Computed values

## InCrS3, 2D sheet
PBEsol results
E_vac − E_CBM: 5.49 eV

## TiPd2 (space group I4/mmm), Na substituting for Ti, 1 in 9
optB88-vdW results
remark: doubtful: it includes the strain energy of another functional's geometry
substitution energy: 2.50 eV

## Mn2CoSn (space group No. 216)
PBEsol results
remark: doubtful
average volume per atom: 13.0 Å³/atom

## TiMo3S4Se4 (space group No. 156), neutral Se vacancy (site 1 of 4), supercell size: 36 atoms, reference: pure elements
SCAN+rVV10 results
remark: doubtful: it includes the strain energy of another functional's geometry
defect formation energy: 3.02 eV

## CaCoSb2(101) surface (space group No. 129), t_film = 7.8 Å
r²SCAN results
total magnetic moment per atom: 0.56 μ_B/atom

## TaW6Mo (space group No. 123), Hf on the Ta site, site fraction 1/4
r²SCAN results
unit-cell parameter a: 4.501 Å
lattice parameter c: 6.374 Å
⟨d_NN⟩ (dopant site, 8-fold coordination): 2.790 Å
relative variation of the volume per atom: 0.378 %

## W3O8 (space group No. 13), Ta on the W site (site 1 of 2), 8.33% Ta-doped
optB88-vdW results
remark: doubtful: the average over energy may be far from the value at the Fermi level itself, and can even change the other way
electronic density of states near the Fermi level (within about 0.4 eV): 0.388 states/eV per atom

## W6CoNi3Al6 (space group No. 174)
EAM (force field) results
average volume per atom: 15.9 Å³/atom

## GaAl2PAs2 (space group No. 156), Zn on the Ga site (next to 1 As and 3 P), site fraction 1/8
HSE06 results
calculated widest gap in the density of states around E_F: 1.940 eV
calculated occupied-unoccupied gap: 0.000 eV

## HfSnPtSe6 (space group Cm), neutral Se vacancy (next to 1 Hf and 2 Sn), 27-atom cell, from the pure elements
r²SCAN+D3(BJ) results
defect formation energy: 2.07 eV

## CsAgBiCl6 (space group C2), (100) surface, 3.6 Å film
HSE06 results
remark: doubtful: it includes the strain energy of another functional's geometry
γ_surf: 0.13 J m-2

## CsYMnBr6(11-20) surface (space group No. 149), t_film = 14.0 Å
PBEsol results
E_vac − E_CBM: 3.79 eV

## YClBr2 (space group No. 12), 2D sheet, thickness of 2 layers
LDA results
E_vac − E_CBM: 3.96 eV

## ZrPd3Ge2 (space group Pmc21)
HSEsol results
electronic density of states near the Fermi level (within about 0.4 eV): 0.420 states/eV per atom

## Ti6TaIn5 (space group No. 65), Sn on the In site (site 1 of 3), 6.67% Sn-doped
PBEsol results
electronic density of states near the Fermi level (within about 0.4 eV): 0.925 states/eV per atom

## LaZnAl (space group No. 62), neutral Al vacancy, supercell size: 24 atoms, reference: pure elements
r²SCAN results
defect formation energy: 1.83 eV